Calculated properties

According to MACE-MPA-0 (machine-learned potential), CuPd2Sc3 (space group P4/mmm) has an enthalpy of formation of -0.70 eV atom⁻¹.
According to LDA, LiHSe (space group Ama2) has an enthalpy of formation of -0.68 eV atom⁻¹.